First-principles data

Sr-Au-Ga-Bi compound Sr2Au3Ga4Bi [P-4m2, tetragonal], neutral vacancy on the gallium sublattice (site 2 of 3), 30-atom cell, from the pure elements | HSE06 (remark: doubtful: it includes the strain energy of another functional's geometry) | formation energy E_f 1.27 eV
Sr-Rh-Cu compound Sr3Rh7Cu2 [C2/m, monoclinic], neutral vacancy on the copper sublattice, 36-atom cell, from the pure elements | r2SCAN | formation energy E_f 1.19 eV
gallium aluminum phosphide Ga3Al5P8 [R3m, rhombohedral], neutral vacancy on the gallium sublattice (site 3 of 3), 48-atom cell, from the pure elements | MACE-MPA-0 (machine-learned potential) | formation energy E_f 3.18 eV
Sb6Se4Te5 [P-1, triclinic], neutral vacancy on the selenium sublattice (6-fold site), 30-atom cell, from the pure elements | r2SCAN+D3(BJ) | formation energy E_f 1.70 eV
Ta-Rh-Cu compound TaRhCu2 [I-4m2, tetragonal], neutral vacancy on the tantalum sublattice, 36-atom cell, from the pure elements | BLYP (remark: doubtful: it includes the strain energy of another functional's geometry) | formation energy E_f 0.38 eV
lanthanum copper oxide LaCuO3 [Imma, orthorhombic], neutral vacancy on the oxygen sublattice (5-fold site), 40-atom cell, from the pure elements | HSE06 (remark: doubtful: it includes the strain energy of another functional's geometry) | formation energy E_f -0.54 eV
niobium rhenium selenide Nb3ReSe8, neutral vacancy on the selenium sublattice (site 2 of 4) in a sheet, 36-atom cell, from the pure elements | PBEsol | formation energy E_f 2.61 eV
La2Pd2PAsO2 [P4mm], neutral As-on-P antisite, 32-atom cell, from the pure elements | optB86b-vdW (remark: doubtful: it includes the strain energy of another functional's geometry) | formation energy E_f 0.14 eV
B6N5P [Pmm2, orthorhombic], neutral vacancy on the boron sublattice (site 4 of 4), 48-atom cell, from the pure elements | HSE06 (remark: doubtful: it includes the strain energy of another functional's geometry) | formation energy E_f 0.23 eV
V8Co [I4/mmm], neutral Co-on-V antisite (next to 1 Co and 13 V), 27-atom cell, Co-rich | r2SCAN | formation energy E_f -0.41 eV
cadmium zinc sulfide Cd2ZnS3 [Pmn2_1, orthorhombic], neutral vacancy on the cadmium sublattice (site 2 of 2), 24-atom cell, from the pure elements | PET-OMat-S+D3(BJ) (machine-learned potential) | formation energy E_f 3.98 eV
SrSi2-type barium silicide, neutral silicon self-interstitial, 24-atom cell, Si-rich | r2SCAN | formation energy E_f 2.54 eV
Ca3Au2AgIn3 [P31m], neutral Au-on-In antisite, 27-atom cell, from the pure elements | PET-OMAD-S (machine-learned potential) | formation energy E_f 0.03 eV
In5Al2Sb7 [P1], neutral Sb-on-In antisite (site 2 of 3), 42-atom cell, from the pure elements | AM05 (remark: doubtful: it includes the strain energy of another functional's geometry) | formation energy E_f 1.20 eV
Sn2Ge3SiN8 [R3m], neutral Ge vacancy, 28-atom cell, from the pure elements | PBEsol | formation energy E_f 7.17 eV
calcium gold indium germanide Ca3AuIn3Ge2 [P31m, trigonal], neutral boron interstitial, 27-atom cell, from the pure elements | PET-OMat-S (machine-learned potential) | formation energy E_f 2.76 eV
In5Ga2P3Sb4 [Cm, monoclinic], neutral indium self-interstitial, 42-atom cell, from the pure elements | LDA (remark: doubtful: it includes the strain energy of another functional's geometry) | formation energy E_f 0.59 eV
CuCo2Te4 [I41/amd], neutral Cu interstitial, 28-atom cell, from the pure elements | PBEsol | formation energy E_f 0.93 eV
K2TlAsCl6 [R3, rhombohedral], neutral thallium self-interstitial, 30-atom cell, from the pure elements | r2SCAN | formation energy E_f 0.81 eV
magnesium indium selenide MgIn5Se8 [I-4m2, tetragonal], neutral selenium self-interstitial, 28-atom cell, from the pure elements | LDA (remark: doubtful: it includes the strain energy of another functional's geometry) | formation energy E_f 0.77 eV
Mo7Ag [P4/mmm], neutral Ag-on-Mo antisite (site 3 of 3), 32-atom cell, Ag-rich | PET-OMat-S (machine-learned potential) | formation energy E_f 1.89 eV
barium gold zinc germanide Ba2Au3Zn4Ge [P-4m2, tetragonal], neutral gold self-interstitial, 30-atom cell, from the pure elements | r2SCAN | formation energy E_f 0.99 eV
Ti4MoC4N [R-3m, rhombohedral], neutral nitrogen self-interstitial, 40-atom cell, from the pure elements | PBEsol | formation energy E_f 3.89 eV
Sn3Ge3Si4 [Cm, monoclinic], neutral vacancy on the germanium sublattice (next to 1 Ge, 1 Si and 2 Sn), 30-atom cell, from the pure elements | HSE06 (remark: doubtful: it includes the strain energy of another functional's geometry) | formation energy E_f 2.69 eV